DFT results

Calculations on the intermetallic NiOs(101) surface (P4/mmm, no. 123) (spin-restricted) with r²SCAN yield an E_vac − EF of 5.3 eV. With r2SCAN+rVV10, we obtain for the Y2GeAs(010) surface (Cmcm, no. 63) an E_vac − EF of 3.9 eV. Calculations on the (21-30) surface of V5Ge3B (P63/mcm) with r²SCAN yield an E_vac − EF of 4.7 eV. With r²SCAN, we obtain for the (01-18) surface of barium oxide (Ba4O3) (R-3m, no. 166) an E_vac − EF of 2.5 eV. Calculations on the (110) surface of InBi2Te (P4/mmm) with r2SCAN+rVV10 yield an E_vac − EF of 4.3 eV. With r²SCAN, we obtain for the intermetallic Li5MgPb3(10-10) surface (P63/mcm, no. 193) an E_vac − EF of 3.7 eV. With r²SCAN, we obtain for the (331) surface of Hf2ReOs (Fm-3m) an E_vac − EF of 4.4 eV. Calculations on the intermetallic PmBi2(102) surface (Pnma, no. 62) with r²SCAN yield an E_vac − EF of 4.3 eV. With r²SCAN, we obtain for the intermetallic HoNi2Al5(001) surface (Immm, no. 71) (spin-restricted) an E_vac − EF of 3.9 eV. Calculations on the intermetallic SrGa4(100) surface (I4/mmm, no. 139) with r²SCAN yield an E_vac − EF of 3.8 eV. With r²SCAN, we obtain for the (010) surface of titanium tantalum carbide (TiTa2C3) (Immm, no. 71) an E_vac − EF of 3.5 eV. Calculations on the intermetallic KAu2Sn(101) surface (Pnma, no. 62) with r²SCAN yield an E_vac − EF of 3.0 eV. With r2SCAN+rVV10, we obtain for the Th2CN(10-17) surface (R-3m, no. 166) an E_vac − EF of 2.4 eV. With r²SCAN, we obtain for the intermetallic Tb2Zn2Ga3(190) surface (Cmcm, no. 63) an E_vac − EF of 4.1 eV. Calculations on the intermetallic AcSn5(001) surface (Immm, no. 71) with r²SCAN yield an E_vac − EF of 4.2 eV. With r²SCAN, we obtain for the intermetallic Hf4PdCu(131) surface (Cmmm, no. 65) an E_vac − EF of 4.0 eV. With r²SCAN, we obtain for the (221) surface of Mn5Co3 (Cmmm) an E_vac − EF of 4.6 eV. With r²SCAN, we obtain for the (011) surface of lanthanum tin oxide (La6Sn3O2) (Cmmm, no. 65) an E_vac − EF of 3.1 eV. With r2SCAN+rVV10, we obtain for the (001) surface of Zr2Sb2H (C2/m) an E_vac − EF of 4.1 eV. Calculations on the intermetallic Sr2Ga(100) surface (C2/m, no. 12) with r2SCAN+rVV10 yield an E_vac − EF of 2.8 eV. With r²SCAN, we obtain for the (100) surface of Zr3Ga2 (P4/mbm) an E_vac − EF of 3.7 eV. With r²SCAN, we obtain for the A15 PtNb3(211) surface an E_vac − EF of 4.0 eV. With r2SCAN+rVV10, we obtain for the (10-17) surface of copper molybdenum bromide (Cu2MoBr6) (R-3, no. 148) an E_vac − EF of 6.0 eV. Calculations on the Hf2CAs(10-12) surface (P63/mmc, no. 194) with PBEsol yield an E_vac − EF of 3.7 eV. With r2SCAN+rVV10, we obtain for the (100) surface of cerium rhodium boride (CeRh3B) (Pm-3m, no. 221) an E_vac − EF of 3.3 eV. With PBEsol, we obtain for the (112) surface of Th2Tl (I4/mcm) an E_vac − EF of 3.5 eV. Calculations on the (001) surface of zirconium titanium telluride (ZrTiTe4) (P2/m, no. 10) with r2SCAN+rVV10 yield an E_vac − EF of 5.0 eV. Calculations on the (11-21) surface of thulium iron silicide (TmFe3Si2) (P6/mmm, no. 191) with r²SCAN yield an E_vac − EF of 3.9 eV. Calculations on the (10-13) surface of cerium nickel germanide (CeNiGe) (P63/mmc, no. 194) with r²SCAN yield an E_vac − EF of 2.8 eV. With PBEsol, we obtain for the intermetallic Hf2Al(211) surface (I4/mcm, no. 140) an E_vac − EF of 4.2 eV. Calculations on the (010) surface of scandium telluride (Sc3Te) (Cmcm, no. 63) with PBEsol yield an E_vac − EF of 3.8 eV. With r2SCAN+rVV10, we obtain for the Cr2ThGe2C(001) surface (P4/mmm, no. 123) an E_vac − EF of 2.7 eV.